| crystal | system | method | remark | change in electron Schottky barrier height on polarization reversal (P away from minus toward the electrode) [eV] |
|---|---|---|---|---|
| a shorted capacitor of wurtzite Zn0.67Mg0.33O (0001) between N-ended HfN(111) electrodes | 8 cation planes thick, ordered alloy with zigzag chains of the rarer cation, rock-salt HfN strained to fit the film, abrupt single-domain model | RPBE on r2SCAN+rVV10 geometries | the same calculation in r2SCAN+rVV10 missed its lab check; an electrode reconstructed; a band edge is near the Fermi level in r2SCAN+rVV10, so carriers may spill into the film; includes any change in the interface's bonding | 0.60 |
| short-circuited TiB₂(0001)/Ga₀.₆₇Sc₀.₃₃N(0001)/TiB₂(0001) capacitor with a wurtzite film and Ti-terminated electrodes | 8 cation planes, zigzag-chain ordered alloy of the minority cation, AlB₂-type TiB₂ clamped to the film's in-plane lattice parameter, single-domain film | PBEsol with a finer k-mesh on r2SCAN+rVV10 geometries | the same calculation in r2SCAN+rVV10 missed its lab check; the electrode is strained by up to 5.3%; an interface reacted; rough, as the potential in the film isn't linear; includes any change in the interface's bonding | -0.37 |
| Mo/o-ZrO₂/Mo stack in short circuit ((001)-oriented Pca2_1 film, (110)-oriented metal) | 8 cation planes thick, bcc Mo strained to fit the film, abrupt single-domain model, polarization counted from cubic fluorite, with 1/2 H added for each outermost cation at its top interface, at the top electrode | RPBE on r2SCAN+rVV10 geometries | the same calculation in r2SCAN+rVV10 missed its lab check; includes any change in the interface's bonding | 0.20 |
| Ru/o-Hf₀.₅Zr₀.₅O₂/Ru stack in short circuit ((111)-oriented Pca2_1 film, (0001)-oriented metal) | 6 cation planes thick, ordered alloy, hcp Ru strained to fit the film, abrupt single-domain model, polarization counted from cubic fluorite, with Zr in place of all the outermost cations at its top interface, at the top electrode | RPBE on r2SCAN+rVV10 geometries | the same calculation in r2SCAN+rVV10 missed its lab check; includes any change in the interface's bonding | -0.25 |
| Pca2_1 ZrO₂(001) ferroelectric capacitor with Si-terminated CoSi₂(001) electrodes under short-circuit boundary conditions | monodomain ferroelectric 8 cation layers thick, CoSi₂ (CaF2 structure) constrained to its in-plane lattice, abrupt interfaces, polarization with respect to Fm-3m fluorite | TASK on r2SCAN+rVV10 geometries | the same calculation in r2SCAN+rVV10 missed its lab check; includes any change in the interface's bonding | -0.10 |
| Mo(110)/w-Al₀.₆₇Sc₀.₃₃N(0001)/Mo(110) capacitor in short circuit | 8 cation planes thick, ordered alloy with zigzag chains of the rarer cation, at -1% biaxial strain, bcc Mo strained to fit the film, abrupt single-domain model | RPBE on r2SCAN+rVV10 geometries | the same calculation in r2SCAN+rVV10 missed its lab check; the electrode is strained by up to 5.3%; includes any change in the interface's bonding | 0.08 |
| Pca2_1 Hf₀.₅Zr₀.₅O₂(111) ferroelectric capacitor with Pt(111) electrodes under short-circuit boundary conditions | 6 cation planes thick, ordered alloy, fcc Pt strained to fit the film, abrupt single-domain model, polarization counted from cubic fluorite, with La in place of all the outermost cations and 1/2 O removed for each outermost cation at its top interface, at the bottom electrode | RPBE on r2SCAN+rVV10 geometries | the same calculation in r2SCAN+rVV10 missed its lab check; an electrode reconstructed; includes any change in the interface's bonding | 0.10 |
| a shorted capacitor of polar (Pca21) Hf0.5Zr0.5O2 (001) between Ta-ended TaN(111) electrodes | 8 cation planes thick, ordered alloy, rock-salt TaN strained to fit the film, abrupt single-domain model, polarization counted from cubic fluorite, with 1 O removed for each outermost cation at its top interface, at the top electrode | PBEsol with a finer k-mesh on r2SCAN+rVV10 geometries | the same calculation in r2SCAN+rVV10 missed its lab check; an electrode reconstructed; includes any change in the interface's bonding | 0.84 |
| Mo/o-HfO₂/Mo stack in short circuit ((001)-oriented Pca2_1 film, (110)-oriented metal) | 8 cation planes thick, bcc Mo strained to fit the film, abrupt single-domain model, polarization counted from cubic fluorite, with 1/2 O removed and 1/2 N added for each outermost cation at its top interface, at the top electrode | TASK on r2SCAN+rVV10 geometries | the same calculation in r2SCAN+rVV10 missed its lab check; includes any change in the interface's bonding | 0.65 |
| W/o-Hf₀.₅Zr₀.₅O₂/W stack in short circuit ((001)-oriented Pca2_1 film, (110)-oriented metal) | 8 cation planes thick, ordered alloy, bcc W strained to fit the film, abrupt single-domain model, polarization counted from cubic fluorite, with Al in place of all the outermost cations and 1/2 O removed for each outermost cation at its top interface, at the bottom electrode | LDA on r2SCAN+rVV10 geometries | the same calculation in r2SCAN+rVV10 missed its lab check; includes any change in the interface's bonding | -0.48 |
| (001)-oriented polar orthorhombic Hf₀.₅Zr₀.₅O₂ (space group Pca2_1) between short-circuited titanium-terminated TiN(111) electrodes | 8 cation planes thick, ordered alloy, rock-salt TiN strained to fit the film, abrupt single-domain model, polarization counted from cubic fluorite, with W in place of the metal of the electrode's first plane at its top interface, at the top electrode | PBEsol with a finer k-mesh on r2SCAN+rVV10 geometries | the same calculation in r2SCAN+rVV10 missed its lab check; includes any change in the interface's bonding | -0.25 |
| Ru/o-ZrO₂/Ru stack in short circuit ((111)-oriented Pca2_1 film, (0001)-oriented metal) | 6 cation planes thick, hcp Ru strained to fit the film, abrupt single-domain model, polarization counted from cubic fluorite, with 1/2 H added for each outermost cation at its top interface, at the bottom electrode | RPBE on r2SCAN+rVV10 geometries | the same calculation in r2SCAN+rVV10 missed its lab check; includes any change in the interface's bonding | -0.21 |
| Pt(111)/w-AlN(0001)/Pt(111) capacitor in short circuit | 8 cation planes thick, fcc Pt strained to fit the film, abrupt single-domain model, with 2/3 N added for each outermost cation at its top interface, at the bottom electrode | RPBE on r2SCAN+rVV10 geometries | the same calculation in r2SCAN+rVV10 missed its lab check; an electrode reconstructed; includes any change in the interface's bonding | 0.01 |
| a shorted capacitor of wurtzite Al0.67Sc0.33N (0001) between Ti-ended TiN(111) electrodes | 8 cation planes thick, ordered alloy with zigzag chains of the rarer cation, rock-salt TiN strained to fit the film, single domain, with Si in place of all the outermost cations at its top interface, at the bottom electrode | PBEsol on r2SCAN+rVV10 geometries | the same calculation in r2SCAN+rVV10 missed its lab check; the electrode is strained by up to 5.6%; an interface reacted; carriers spilled into the film in r2SCAN+rVV10, so barriers and fields reflect a pinned band edge, not the interface; includes any change in the interface's bonding | -1.14 |
| MFM capacitor at 0 V (ferroelectric: tetragonal P4mm PbZr₀.₅Ti₀.₅O₃ (001), both electrodes: Cu (001)) | 16 cation planes thick, ending in (Zr,Ti)O2 below and PbO above, ordered alloy, fcc Cu strained to fit the film, single domain, at the top electrode | PBEsol on r2SCAN+rVV10 geometries | the same calculation in r2SCAN+rVV10 missed its lab check; an interface reacted; a band edge may be pinned at the Fermi level; includes any change in the interface's bonding | 0.07 |
| a shorted capacitor of tetragonal (P4mm) PbZr0.5Ti0.5O3 (001) between V(001) electrodes | 17 cation planes thick, ending in (Zr,Ti)O2, ordered alloy, bcc V strained to fit the film, abrupt single-domain model | r2SCAN+rVV10 | this method missed its lab check; the electrode is strained by up to 5.3%; carriers spilled into the film in r2SCAN+rVV10, so barriers and fields reflect a pinned band edge, not the interface; electrons in the film probably pin an interface's barrier; includes any change in the interface's bonding | 0.25 |